Within r2SCAN+rVV10, KLaS₂(101̄4) covered by ScPt₃(100) is found to have a shortest distance across of 2.42 Å and an interface dipole of 1.97 eV.